interstitial H in amorphous In-Ga-Sn oxide (In:Ga:Sn = 1:1:1) was studied in HSE (remark: a learned potential made the glass; probably too shallow; leaves out levels buried in the valence band), where its standard deviation over sites of the filled Kohn-Sham level of H (charge -1) equals 0.27 eV.